VSc3O6 in R3, rhombohedral | MS-B86bl | density of states within about 0.2 eV of the Fermi energy 0.640 states/eV per atom | electron spin polarization in an energy window around E_F 100 % | highest spin magnetic moment among all atomic sites 1.826 μB
FeRh4ZnIn2 in P4/mmm | r2SCAN | density of states within about 0.2 eV of the Fermi energy 0.199 states/eV per atom | electron spin polarization in an energy window around E_F -24.88 % | highest spin magnetic moment among all atomic sites 3.499 μB | orbital part of the moment on the most strongly magnetic element 0.064 μB
SiAl2C in R-3m, rhombohedral | HISS | density of states within about 0.2 eV of the Fermi energy 0.166 states/eV per atom | avg. Fermi velocity v_F 11.23 10⁵ m/s
CuAgCo6 in C2/m, monoclinic | HSE06 (remark: doubtful: the cell isn't fully relaxed) | density of states within about 0.2 eV of the Fermi energy 0.230 states/eV per atom | electron spin polarization in an energy window around E_F -3.02 % | highest spin magnetic moment among all atomic sites 2.257 μB
CuCaO2 in Cmmm, orthorhombic | LDA | density of states within about 0.2 eV of the Fermi energy 0.273 states/eV per atom
TaFe3 in Pm-3m | LDA | density of states within about 0.2 eV of the Fermi energy 1.107 states/eV per atom | avg. Fermi velocity v_F 3.417 10⁵ m/s | electron spin polarization in an energy window around E_F -37.54 % | G_H 104.8 GPa | polycrystalline Young's modulus (Hill) 279.7 GPa | elastic tensor component C11 355.7 GPa
OsMoTa2 in Fm-3m, cubic | revTPSS | density of states within about 0.2 eV of the Fermi energy 0.265 states/eV per atom | avg. Fermi velocity v_F 5.072 10⁵ m/s
Pd3Cu2AuPt2 in C2/m, monoclinic, +2.4% uniaxial strain along [010] | PBEsol | density of states within about 0.2 eV of the Fermi energy 0.835 states/eV per atom | strain energy 2.981 meV/atom | uniaxial normal stress (compression negative) 3.106 GPa
Pb3PdPt2LaCa2 in Amm2, orthorhombic | r2SCAN | density of states within about 0.2 eV of the Fermi energy 0.537 states/eV per atom
AlB2 (aluminum diboride) in P6/mmm, hexagonal, +3.6% shear strain between [11-20] and [1-100] | PBEsol | density of states within about 0.2 eV of the Fermi energy 0.124 states/eV per atom | strain energy 8.294 meV/atom | shearing stress 8.539 GPa
Cu3AgCo in R3m, rhombohedral | BEEF-vdW | density of states within about 0.2 eV of the Fermi energy 0.553 states/eV per atom | electron spin polarization in an energy window around E_F -45.88 % | highest spin magnetic moment among all atomic sites 1.723 μB
Pt7Al in Fm-3m | HSE06 (remark: doubtful) | density of states within about 0.2 eV of the Fermi energy 0.856 states/eV per atom
Mn7PdN2 in P4/mmm | PBEsol (remark: not the ground state; doubtful) | density of states within about 0.2 eV of the Fermi energy 0.937 states/eV per atom | electron spin polarization in an energy window around E_F -28.09 % | highest spin magnetic moment among all atomic sites 3.106 μB
A15 PdV3 in Pm-3n, cubic, +2.25% shear strain between [001] and [110] | r2SCAN | density of states within about 0.2 eV of the Fermi energy 1.498 states/eV per atom | strain energy 1.461 meV/atom | shearing stress 1.560 GPa
Cr2LaSi2 in I4/mmm, tetragonal, +1.6% uniaxial strain along [110], other dimensions held | r2SCAN | density of states within about 0.2 eV of the Fermi energy 0.457 states/eV per atom | highest spin magnetic moment among all atomic sites 3.499 μB | strain energy 2.507 meV/atom | uniaxial normal stress (compression negative) 2.675 GPa
MnCrW2 in Fm-3m, cubic, on the lattice of V2CrMn | WC | density of states within about 0.2 eV of the Fermi energy 0.755 states/eV per atom | avg. Fermi velocity v_F 3.759 10⁵ m/s | highest spin magnetic moment among all atomic sites 0.000 μB
Cu3SbS4 in P-43m, cubic, -2% biaxial strain in the (110) plane | PBEsol | density of states within about 0.2 eV of the Fermi energy 0.498 states/eV per atom | strain energy 2.890 meV/atom | mean in-plane stress σ_∥ (positive = tensile) -1.142 GPa
W2NbTa2Si4 in C2/m, monoclinic | r2SCAN | density of states within about 0.2 eV of the Fermi energy 0.444 states/eV per atom
AuAgCa2As2 in P-6m2, hexagonal | LDA | density of states within about 0.2 eV of the Fermi energy 0.034 states/eV per atom
AlZnNi4Ti2 in P-3m1, trigonal | r2SCAN-L | density of states within about 0.2 eV of the Fermi energy 0.806 states/eV per atom
Y3PdIn5 in P-62m, -0.75% uniaxial strain along [1-100] | PBEsol | density of states within about 0.2 eV of the Fermi energy 0.307 states/eV per atom | strain energy 0.399 meV/atom | uniaxial normal stress (compression negative) -0.801 GPa
CdCu7 in Fm-3m, cubic | HSE06 | density of states within about 0.2 eV of the Fermi energy 0.232 states/eV per atom
Ga5CoU in P4/mmm, tetragonal, +1% biaxial strain in the (001) plane | PBEsol | density of states within about 0.2 eV of the Fermi energy 0.625 states/eV per atom | strain energy 2.251 meV/atom | mean in-plane stress σ_∥ (positive = tensile) 2.192 GPa
MgZn2 in C2/c | r2SCAN | density of states within about 0.2 eV of the Fermi energy 0.245 states/eV per atom
MoTi3C4 in I4/mmm, tetragonal | rVV10 | density of states within about 0.2 eV of the Fermi energy 0.307 states/eV per atom
AmO2 in I41/amd | PBEsol (remark: doubtful) | density of states within about 0.2 eV of the Fermi energy 0.794 states/eV per atom | electron spin polarization in an energy window around E_F 100 %
PbSi6C3 in R3m, rhombohedral | r2SCAN+rVV10 | density of states within about 0.2 eV of the Fermi energy 0.139 states/eV per atom
Cd3SnHgSe5 in R3m | r2SCAN | density of states within about 0.2 eV of the Fermi energy 0.155 states/eV per atom
Mo3CAs in Cmcm, +1.5% biaxial strain in the (001) plane | r2SCAN | density of states within about 0.2 eV of the Fermi energy 0.750 states/eV per atom | strain energy 5.940 meV/atom | mean in-plane stress σ_∥ (positive = tensile) 4.482 GPa
Mg5Eu in F-43m, cubic | PBEsol (remark: doubtful) | density of states within about 0.2 eV of the Fermi energy 0.963 states/eV per atom
CrRh2Te4 in C2/m | r2SCAN | density of states within about 0.2 eV of the Fermi energy 0.420 states/eV per atom | electron spin polarization in an energy window around E_F 26.64 % | highest spin magnetic moment among all atomic sites 3.182 μB
HfIn2C in P63/mmc, hexagonal | LDA | density of states within about 0.2 eV of the Fermi energy 0.777 states/eV per atom